* Pb2ScInS5 (space group #36): DFT-r2SCAN mean Bader charge (Pb) 1.12 e, mean Bader charge (Sc) 1.88 e, mean Bader charge (In) 1.31 e, mean Bader charge (S) -1.09 e